Computed values

r2SCAN predicts that the (11-20) surface of GaAl4AsSb4 (R3m) (4.3 Å film) has a ⟨dNN⟩ of 2.549 Å, a z_max − z_min of the slab's atomic positions of 2.806 Å and a minimum atomic pair distance r_min of 2.393 Å.
PET-OMAD-S (machine-learned potential) predicts that neutral Te(i) in cadmium mercury zinc telluride Cd4HgZnTe6 (R3) (24-atom host supercell, chemical potentials taken from the elemental phases) has an energy of formation of 1.54 eV.
MVS gives ScTaN2O (Ima2) a reciprocal of the direction-averaged inverse hole effective mass of 0.432 m_e.
MACE-MPA-0 (machine-learned potential) predicts that Hf3Zr2ScCoBi2 (Ama2) has a cell volume per atom of 21.8 Å³ per atom.